Calculated properties

With DFT (PBEsol), we obtain for TiZrN$_2$ [P4/mmm, tetragonal] (under an applied pressure of 6 GPa) a relative volume variation of -2.058 %. With PET-OMat-S (machine-learned potential), we obtain for Mo3Ru5 [Pmm2] a ΔE$_f$ of 0.01 eV/atom. With DFT (PBE), we obtain for Ni$_3$Co$_4$Fe$_7$ [P4/mmm, tetragonal] (ε_[001] = -1%, uniaxial) a mean density of states in a window of roughly ±0.4 eV centred on E$_F$ of 0.947 states/eV per atom, a spin polarization around the Fermi energy of -63.39 %, a largest atomic spin magnetic moment of 2.783 μ_B, an elastic strain energy of 0.172 meV per atom and a uniaxial stress (tension positive) of -0.481 GPa. With r²SCAN+D3(BJ), we obtain for As8Te9 [R-3m] a mean density of states in a window of roughly ±0.4 eV centred on E$_F$ of 0.175 states/eV per atom. Calculations on Hg$_4$CdS$_5$ [I$\bar{4}$m2, tetragonal] with DFT (PBEsol) yield a ΔE$_f$ of -0.27 eV/atom. Calculations on Cd$_3$PAs [Cmme, orthorhombic] with PET-OMAD-S (machine-learned potential) yield a volume of 24.3 Å^3/atom. With SevenNet-0 (machine-learned potential), we obtain for Sb$_2$Os$_2$O$_7$ [Fd$\bar{3}$m, cubic] a bulk elastic modulus of 215 GPa. With GFN1-xTB (tight binding), we obtain for NbW3Se8 [P-6m2] (remark: without LO-TO splitting) a highest optical phonon frequency at Γ of 309 1/cm.